DFT results

compound, space group, theory, magnetic moment [μB/atom]
Zr₈Te, "P6̄m2, #187", DFT (r2SCAN), 0.13
V₂NiBe₂Si, "Cmcm, #63", DFT (r2SCAN), 0.00
Ca₄BiSb₃, "P3m1, #156", DFT (r2SCAN), 0.00
CrB-type HfNi, -, DFT (r2SCAN), 0.00
Hf₃Nb₂Al₃N, "P6₃/mcm, #193", DFT (r2SCAN), 0.00
Lu₂Zr₂Cu₂O, "I4/mmm, #139", DFT (r2SCAN), 0.00
WMoC2, P-6m2, DFT (r2SCAN), 0.00
A15 Cr₃Si, -, DFT (r2SCAN), 0.00